Calculated properties

When solid Fe2(C4H14NSi2)4 (C4H14NSi2 has SMILES C[SiH](C)[N-][SiH](C)C) (crystalline molecular solid, P-1 symmetry, primitive-cell Z = 1) is calculated with rev-vdW-DF2 (remark: the crystal's bond lengths may be wrong, to judge by measurements), the lowest optical phonon wavenumber at Γ is 34 cm-1.

We ran DD-PBE0 on HSE06 geometries on a Cl_O-La_Zr pair in monoclinic zirconium dioxide (charge -1, spin 1/2, on the O site with 3 Zr at a mean 2.09 Å, about C1 symmetry, nucleus: Cl with 2 Zr at 2.46 to 2.49 Å, 2 O at 2.60 to 2.67 Å and 1 La at 2.78 Å, part of the defect, 2.49 Å from the atom with the most spin) (remark: the sign means little, as η is near 1) and found that its quadrupole coupling eQVzz/h of ³⁵Cl is -12.0 MHz.

When the W_Hf defect in ferroelectric orthorhombic hafnia (total magnetization (μB): 2 for q = 0, 3 for q = -1) is calculated with HSE06 (remark: such energies were too low in their lab check), the vertical photoionization energy (electron release from charge -1) is 2.68 eV and the vertical emission energy if radiative (hole capture at charge -1) is 3.40 eV.

We ran HSE06 ΔSCF on an O atom (bonded to 1 Ga at 1.89 Å, 1 W at 1.90 Å and 1 In at 2.22 Å; bonded to the added W; 6.3 Å into the amorphous InGaZnO4 from the other interface) at W on Ga's site with added H (charge +3; spin moment 1 μB; 6.8 Å into the amorphous InGaZnO4 from the interface) in a stack of a-SiO2-coated a-InGaZnO4 (remark: atoms' shifts narrowly missed their lab check; one small model of the interface; the mean of any spin-split line; includes a wider rearrangement of the stack; an unsure alignment) and found that its core-level O 1s binding-energy shift (relative to the mean line inside the amorphous InGaZnO4 without the defect) is 1.48 eV.

We ran ωB97M-V//ωB97X-D3(BJ) on the gas-phase dissociation La(OEt)3⁻ → La(OEt)2⁻ + OEt (remark: not checked against measurements; a structure keeps a stray imaginary mode) and found that its dissociation energy at 0 K is 4.36 eV.

We ran r2SCAN ΔSCF on an In atom (with a share of the trapped electrons; neighbours O at 2.11, 2.13, 2.16 and 2.40 Å; nearest metal In at 2.86 Å; 1.75 Å from the defect) at an O vacancy with one H 3.2 Å away (charge -1; as H on metal; the missing O was bonded to 4 In; the metals nearest to the vacant site are In at 1.8 Å, In at 1.8 Å, In at 2.4 Å, In at 3.8 Å and In at 3.8 Å) in amorphous oxide of In and Ga in the atomic ratio 3:1 (remark: not checked against measurements; a learned potential made the glass; metals trap two of the electrons, and in HSE06 such forms are almost never as stable as charge +1; without the cell's charged background, about 0.2 eV higher per unit of positive charge) and found that its core-level In 3d binding-energy shift (relative to its element's mean in the defect-free film) is -0.75 eV.

When the reaction Zr* + 4 F* + DME(g) → ZrF4(DME)(g) (DME = 1,2-dimethoxyethane) at the added Zr atom (originally bonded to 6 F) on β-ZrF4(100) with one added ZrF4 unit (1.54 nm² cell) is calculated with HSE06-D3(BJ)//r2SCAN+rVV10 (remark: not checked against measurements), the overall reaction energy per atom removed is 0.44 eV.

We ran RPBE//rev-vdW-DF2 on Si2H6* on I-precovered Mo(110), 5.3 I nm⁻² (A = 1.12 nm²) (remark: the same calculation in rev-vdW-DF2 missed its lab check on clean surfaces; an adsorbed state may be short-lived; only a state on top of the layer, and a chemisorbed one may have been missed; it may split as it lands) and found that its adsorption energy (negative if bound) is 0.16 eV.

When perovskite-phase CaTiO3 with Sr occupying 1 of the Ca sites and Zr occupying 1 of the Ti sites in 8 formula units (single SQS, zero stress, space group P1, pseudocubic axes with a ≤ b ≤ c) is calculated with PBEsol (remark: the same calculation in PBEsol on the r2SCAN+rVV10 structure missed its lab check), the optical permittivity along a is 5.91, the optical permittivity along b is 5.87 and the optical permittivity along c is 5.84.

When a free-standing 1.24 nm thick (010) film of TiSi2 (space group Fddd) (with a the shortest axis and c the longest, 18 atomic layers, both faces Si-terminated and cut 0.72 Å above the next Ti layer, with 4.9 Cl atoms/nm² adsorbed in an ordered layer on the top face) is calculated with RPBE on rescaled r2SCAN geometries, the density of states at the Fermi level (per atom of the conductor) is 0.420 states/(eV atom).

When the first intermediate of Si-N bond cleavage by HF2⁻ in the silicon nitride cluster model SiF3-N(SiH3)2 in aqueous solution (1 further explicit water, etchant at 1 mol/L, associative path; at this point: adduct) is calculated with B3LYP-D4/C-PCM, the Si-N distance (bond to the leaving group) is 1.735 Å.

We ran harmonic transition-state theory on RPBE//rev-vdW-DF2 on the splitting of surface-bound AlI3 into surface-bound AlI2 and I on the Al/Ni-terminated (110) face of NiAl already carrying 3.2 CH2CHCH2 adsorbates per square nanometer (A = 0.94 nm²) (remark: the layer rearranges into a higher form than its reference, and a lower one may exist; the surface itself rearranges; may be too fast, as any rise to the separated fragments isn't counted; the reactant is unbound in this method, so this means little) and found that its log10 of the forward rate constant in s⁻¹ (200 °C) is 7.7, its log10 of the forward rate constant in s⁻¹ (300 °C) is 8.5 and its log10 of the forward rate constant in s⁻¹ (400 °C) is 9.1.

We ran LAK on r2SCAN geometries on an H atom (neighbours Ga at 1.60 Å (which has 3 O), Zn at 1.87 Å (4 O), In at 2.44 Å (4 O); nearest O at 2.63 and 2.65 Å) at an O vacancy holding one H (charge 0; as H on metal; the missing O was bonded to 1 In, 1 Ga and 1 Zn; nearest metals Ga at 1.7 Å, Zn at 2.2 Å, In at 2.3 Å, Ga at 2.8 Å and Ga at 3.3 Å) in amorphous InGaZnO4 of low density (5.53 g/cm³) (remark: not checked against measurements; a learned potential made the glass; it may ionize in a larger cell; this form is never the stable one in HSE06) and found that its isotropic ¹H hyperfine coupling is 14 MHz, its principal ¹H hyperfine value (smallest in size) is 7.2 MHz, its principal ¹H hyperfine value (middle in size) is 7.3 MHz and its principal ¹H hyperfine value (largest in size) is 27.4 MHz.

We ran ωB97X-D3(BJ) on the gas-phase ligand exchange Zr(N(CH3)2)4 + BH3 → ZrH(N(CH3)2)3 + BH2N(CH3)2 and found that its Zr-H distance (new bond in the first product) is 1.90 Å, its Zr-H Mayer bond order (new bond in the first product) is 0.96, its Hirshfeld charge on the Zr in the first product is 0.57 e, its B-N distance (new bond in the second product) is 1.39 Å, its B-N Mayer bond order (new bond in the second product) is 1.45 and its Hirshfeld charge on the B in the second product is 0.10 e.

When the etch step (*O)2SiF2 + HF(g) + H2O(g) → (*O)SiF3 + *OH + H2O(g) (HF breaking the Si-O back bond, with H2O as the proton's relay; once the site has reacted with 1 HF) on α-quartz SiO2(10-10) with 7.6 vicinal silanols per nm² (1.31 nm² cell) is calculated with transition-state theory on HSE06-D3(BJ)//r2SCAN+rVV10 with a CCSD(T) cluster correction (remark: r2SCAN+rVV10 missed its lab check on barriers; a lower path may exist), the log10 of the rate constant of crossing the barrier in s⁻¹ (from the adsorbed state, 25 °C) is -11.7, the log10 of the rate constant of crossing the barrier in s⁻¹ (from the adsorbed state, 250 °C) is -2.1 and the log10 of the rate constant of crossing the barrier in s⁻¹ (from the adsorbed state, 600 °C) is 3.0.

When the recoil ejection of RuCl from the surface of clean Ru(0001) + 1.3 Cl/nm² (kick along the outward normal to the group fragment of 1 Ru and 1 Cl as a whole with ligands that it shared with its neighbours, which has 9 Ru-Ru and 2 Cl-Ru bonds to the surface and whose Ru lies 1.95 Å below the highest atom, 0.76 nm² cell at 0 K, one trajectory after a recoil of 8.844 eV) is calculated with r2SCAN molecular dynamics, the largest displacement in the slab (as the fragment of 1 Ru and 1 Cl comes clear) is 0.12 Å.

When a short-circuited W(110)/wurtzite Al0.67Sc0.33N(0001)/W(110) capacitor (8 cation planes thick, ordered alloy with zigzag chains of the rarer cation, bcc W strained to fit the film, abrupt single-domain model, with 2/3 N added for each outermost cation at its top interface, polarized toward the top interface, planes counted from the interface that the polarization points away from) is calculated with r2SCAN+rVV10 (remark: not checked against measurements), the out-of-plane polar cation-anion offset in cation plane 1 is 0.56 Å, the out-of-plane polar cation-anion offset in cation plane 2 is 0.53 Å, the out-of-plane polar cation-anion offset in cation plane 3 is 0.53 Å, the out-of-plane polar cation-anion offset in cation plane 4 is 0.54 Å, the out-of-plane polar cation-anion offset in cation plane 5 is 0.53 Å and the out-of-plane polar cation-anion offset in cation plane 6 is 0.53 Å.

When a Zn atom (bonded to 4 O; 3.91 Å from the defect) at an O vacancy (charge +2; the missing O was bonded to 2 Ga and 1 Zn; nearest metals Ga at 1.7 Å, Ga at 2.3 Å, Zn at 2.5 Å, Ga at 3.4 Å and Zn at 3.7 Å) in amorphous In-Ga-Zn oxide (In:Ga:Zn = 2:3:1) is calculated with LAK on r2SCAN geometries (remark: such values missed their lab check; a learned potential made the glass; includes a lasting rearrangement of the glass), the quadrupole coupling C_Q of ⁶⁷Zn is 26.9 MHz.

When the reaction Si-O + CH3OH → Si-OCH3 + H-O of one molecule with one Si-O bond in amorphous Zn2SiO4 network (at a representative 1.65 Å Si–O bond, with the attacked Si coordinated by 4 O, and the leaving O by 1 Si and 2 Zn at 90° and 161° to that bond) is calculated with PBE0-D3(BJ) on r2SCAN+rVV10 geometries (remark: a learned potential made the glass; the attacked bond doesn't fully break), the theoretical gap of the cell at Γ (at the transition state) is 4.67 eV and the theoretical gap of the cell at Γ (in the product) is 4.80 eV.

We ran r2SCAN on an extra Sc atom in porous organosilicate glass (SiCOH) with two methyl groups to three Si (total cell charge 0, mean over cells of the lowest-energy site) (remark: not checked against measurements; the glass is a bond-switching model) and found that its solution energy (against bulk Sc) is 1.04 eV and its solution energy (against a free Sc atom) is -2.97 eV.

When RuSi (ruthenium monosilicide) (space group Pm-3m) ((111) biaxial tension, equal in-plane strains, zero out-of-plane normal stress) is calculated with RPBE (remark: past the first instability in r2SCAN), the mean in-plane true stress (at 18% biaxial strain) is 32.1 GPa, the mean in-plane true stress (at 20% biaxial strain) is 32.4 GPa, the mean in-plane true stress (at 22% biaxial strain) is 32.3 GPa, the mean in-plane true stress (at 24% biaxial strain) is 31.8 GPa and the mean in-plane true stress (at 26% biaxial strain) is 31.2 GPa.

When the N_Ga defect in GaN (gallium(III) nitride) (charge -2, spin 1, about C1 symmetry, nucleus: Ga with 4 N at 1.91 to 1.93 Å, 1.91 Å from the atom with the most spin) is calculated with DD-PBE0 on HSE06 geometries (remark: the state is in doubt; the ground state is unsure; the isotropic part lacks core polarization), the isotropic ⁶⁹Ga hyperfine coupling a is 186 MHz and the axial ⁶⁹Ga hyperfine coupling b (A∥ = a + 2b) is 16.3 MHz.

We ran HSE06 on r2SCAN geometries on GaSb (F-43m) with S on 6.25% of the Sb sites (1.1×10²¹ cm⁻³) (periodic array of neutral dopants, at the undoped r2SCAN+rVV10 lattice, no spin-orbit coupling) (remark: this method missed its lab check) and found that its theoretical change in the band gap on doping (between the host-like band edges) is -0.372 eV.

When the gas-phase oxidative addition Ru(C2H5)Cp(CO) + PH3 → RuH(C2H5)(PH2)Cp(CO) is calculated with transition-state theory with Eckart tunneling on r2SCAN-D4//ωB97X-D3(BJ) (remark: the same calculation in ωB97M-V missed its lab check on rates; overstated, as the saddle lies below the reactants; may be far slower at low pressure), the log10 of the rate constant in cm³ molecule⁻¹ s⁻¹ (100 °C, high-pressure limit) is -13.4, the log10 of the rate constant in cm³ molecule⁻¹ s⁻¹ (200 °C, high-pressure limit) is -13.4, the log10 of the rate constant in cm³ molecule⁻¹ s⁻¹ (300 °C, high-pressure limit) is -13.4 and the log10 of the rate constant in cm³ molecule⁻¹ s⁻¹ (400 °C, high-pressure limit) is -13.3.

When Pca2₁ HfO2 with La on 3.12% and V on 3.12% of the cation sites (σ = 0, Hf30LaVO64 SQS (one configuration), homogeneous P reversal through P4_2/nmc) is calculated with LDA (remark: the same calculation in r2SCAN+rVV10 missed its lab check; the tetragonal structure is distorted; real films switch at far lower fields), the intrinsic coercive field from the path's steepest slope (forward) is 18.1 MV/cm and the intrinsic coercive field from the path's steepest slope (backward) is 14.6 MV/cm.

When Mo(CO)6 on a Si0.5Ge0.5(100) slab with Si-bound OH and Ge-bound H on each dimer, on alternating sides of the row (adsorbed without dissociation, 0.82/nm²) is calculated with r2SCAN+rVV10 (remark: not checked against measurements; one random arrangement of the alloy), the adsorption energy (negative if bound) is -0.62 eV.

We ran r2SCAN on the Mn-Ru pair (Mn on Cu's site and Ru on Cu's site) in Cu (space group Fm-3m) (108-site supercell) (remark: not checked against measurements; only an order of magnitude, with no vibrational entropy) and found that its log10 of the equilibrium pairing constant (the pairs' concentration over the product of the lone atoms', all per host atom, in dilute solution at 100 °C) is 3.9 and its log10 of the equilibrium pairing constant (the pairs' concentration over the product of the lone atoms', all per host atom, in dilute solution at 400 °C) is 2.7.

When AlN:Ca,Zr (16.7 and 16.7 cat%, respectively), layered hexagonal structure with the layers fixed flat (film constrained in plane to the (0001) net of the wurtzite phase, equibiaxial strain -1%, alloy modeled by one Al32Ca8Zr8N48 SQS) is calculated with HSE06 on r2SCAN+rVV10 geometries (remark: this method missed its lab check), the theoretical band gap (counting any defect levels) is 2.19 eV.

When a Zn atom (bonded to 4 O; 3.70 Å from the defect) at an O vacancy holding two H (charge 0; as two H on metals; the missing O was bonded to 1 In, 1 Ga and 1 Zn; nearest metals Ga at 1.8 Å, Zn at 1.9 Å, In at 2.2 Å, Ga at 3.2 Å and Ga at 3.5 Å) in a-InGaZnO (In:Ga:Zn = 3:2:1) is calculated with HSE06 on r2SCAN geometries (remark: such values missed their lab check; a learned potential made the glass), the quadrupole coupling C_Q of ⁶⁷Zn is -19.9 MHz.

We ran B3LYP-D4/C-PCM on the intermediate in the aqueous cleavage of the Si-O bond of Si(CH2OH)(OH)2-OSiH3 (a cluster model of a low-k film or a silane's monolayer) by OH⁻ (3 further explicit waters, etchant at 1 mol/L, associative path; at this point: adduct) and found that its Si-O distance (bond to the leaving group) is 1.774 Å.

When an In atom (bonded to 5 O; to 6 O without the defect; 2.72 Å from the defect) at an O vacancy (charge 0; the missing O was bonded to 2 In, 1 Ga and 1 Zn; nearest metals Zn at 1.5 Å, Ga at 1.6 Å, In at 2.7 Å, In at 2.7 Å and Zn at 3.2 Å) in amorphous In-Ga-Zn oxide (In:Ga:Zn = 2:1:2) is calculated with r2SCAN (remark: not checked against measurements; a learned potential made the glass; with the core hole its sign may differ), the initial-state In 1s binding-energy shift (relative to its element's mean in the defect-free film) is -0.11 eV and the initial-state In 1s binding-energy shift (relative to the same atom without the defect) is 0.16 eV.

We ran CCSD(T)//ωB97X-D3(BJ) on the protonolysis reaction Sn(CH3O)2(CH3)2(g) + CH3OH(g) → Sn(CH3O)3(CH3)(g) + CH4(g) and found that its reaction enthalpy at 298 K is -45.3 kJ/mol.